DFT results

[r²SCAN] NaYHg2S4 (space group C2/m, no. 12): density = 5.38 g/cm³, energy above competing phases = 87 meV/atom, cohesive energy = 3.35 eV/atom
[PBE] RbAgTe (space group P4/nmm, no. 129): volume = 33.9 Å³/atom
[r²SCAN] BaSnS2 (space group P21/c, no. 14): electronic permittivity by r2SCAN = 6.48
[PBE] Y4ScNi2Bi (space group I4/mcm): formation energy = -0.48 eV/atom
[r²SCAN+rVV10] Bi4CdTe7 (space group P-3m1): density = 7.55 g/cm³, energy above competing phases = 10 meV/atom, cohesive energy = 2.72 eV/atom
[r²SCAN+U] RbMn3O6 (space group C2/m): density = 3.86 g/cm³
[r²SCAN0] hexagonal BaCl2: magnetic moment = 0.00 μB/atom
[r²SCAN] VMo2N3 (space group P3m1, no. 156): bulk modulus = 363 GPa
[PBE] IrSn (space group Pm-3m, no. 221): density = 14.49 g/cm³, energy above competing phases = 331 meV/atom, cohesive energy = 5.12 eV/atom, states at Fermi level = 1.08 per eV per atom
[HSE06] BaCaLu2O5 (space group Cmcm, no. 63): magnetic moment = 0.00 μB/atom
[PBE] Zr5Al3 (space group I4/mcm, no. 140): magnetic moment = 0.18 μB/atom
[r²SCANh] CdHfTeO6 (space group P-31c, no. 163): magnetic moment = 0.00 μB/atom
[a learned potential, harmonic, on a structure that the potential relaxed and DFT didn't] ScZr7Co16In8 (space group Fm-3m, no. 225): lowest optical phonon at Γ (negative if imaginary) by a learned potential = 110 cm⁻¹, highest phonon at Γ without the LO shift by a learned potential = 253 cm⁻¹, lowest phonon among the waves that double the cell (negative if imaginary) by a learned potential = 61 cm⁻¹, most imaginary phonon (negative, or 0 if there is none) by a learned potential = 0 cm⁻¹, top of the phonon spectrum by a learned potential = 255 cm⁻¹, mean phonon frequency by a learned potential = 173 cm⁻¹
[r²SCAN+rVV10] GdBiTe (space group I4/mmm, no. 139): density = 9.11 g/cm³, energy above competing phases = 22 meV/atom, cohesive energy = 4.31 eV/atom, states at Fermi level = 0.05 per eV per atom
[PBE] CsK2Ag3Bi2 (space group R-3m, no. 166): formation energy = -0.30 eV/atom
[r²SCAN] Tl2CdF4 (space group C2/m, no. 12): energy above competing phases = 39 meV/atom